| Crystal | Theory | Remark | Result |
|---|---|---|---|
| P42/mnm NiF2(101) on C2/c Ta2O5(100) | r2SCAN+rVV10 with HSE06 band edges | - | valence band step from Ta$_{2}$O$_{5}$ to NiF$_{2}$ 0.176 eV; conduction band step from Ta$_{2}$O$_{5}$ to NiF$_{2}$ 1.48 eV |
| P4$_{2}$/mmc PtS(101) on Pm-3m BaSnO$_{3}$(110) | r2SCAN+rVV10 with HSE06 band edges | - | valence band step from BaSnO$_{3}$ to PtS 1.87 eV; conduction band step from BaSnO$_{3}$ to PtS 0.856 eV |
| Fd-3m Ca$_{2}$Ta$_{2}$O$_{7}$(110) on Pm-3m BaSnO$_{3}$(110) | r2SCAN+rVV10 with HSE06 band edges | - | valence band step from BaSnO$_{3}$ to Ca$_{2}$Ta$_{2}$O$_{7}$ 1.54 eV; conduction band step from BaSnO$_{3}$ to Ca$_{2}$Ta$_{2}$O$_{7}$ 2.67 eV |
| monolayer InSe on Pt(100) | r2SCAN+rVV10 with HSE06 band edges | this method failed a lab check: a barrier's change between two contacts, against spectra | n-type barrier height 0.631 eV; p-type barrier height 1.78 eV |
| R-3m KHoS2(0001) on I-42d AgGaSe2(101) | r2SCAN+rVV10 with HSE06 band edges | 4f levels left out | valence band step from AgGaSe$_{2}$ to KHoS$_{2}$ 1.31 eV; conduction band step from AgGaSe$_{2}$ to KHoS$_{2}$ 3.10 eV |
| P6/mmm YSi2(11-20) on R3m Sb2TeSe2(0001) | r2SCAN+rVV10 | this method failed a lab check: work of separation | work of separation W$_{sep}$ 0.538 J/m² |
| P-4m2 AlInAs$_{2}$(100) [zincblende (110)]/Pmc2$_{1}$ ScAlN$_{2}$(110) [wurtzite (10-10)] interface, fit 4 | r2SCAN+rVV10 | - | work of separation W$_{sep}$ 1.50 J/m²; minimum distance across the interface d$_{min}$ 1.86 Å; interface dipole 2.17 eV |
| F-43m ScPtSb(100)/Fd-3m Ge(100) interface | r2SCAN+rVV10 | - | work of separation W$_{sep}$ 1.61 J/m²; minimum distance across the interface d$_{min}$ 2.42 Å; interface dipole -0.356 eV |